Task: estimate the SevenNet-0 (machine-learned potential) result for CoPd₂CuO (P4/mmm, #123) (remark: doubtful: the cell and its end members may not have kept one structure).
Answer: energy relative to the composition-weighted average of Pd₃CuO and Co₃CuO in their Pm3̄m forms -143.4 meV/atom

Task: estimate the r²SCAN result for a thin film exposing the (100) face of Ti₂Nb₃Ru₅ (about 13 Å thick ({211} on the underlying cubic axes), with Ni for the outermost Ru).
Answer: calculated energy band gap 0.00 eV